Cs2ZnPb in P63/mmc, (0001) surface by r2SCAN → work function φ 1.72 eV
Sc₂MoTc₃(101̄0) surface in P6₃/mmc by r2SCAN → work function φ 3.60 eV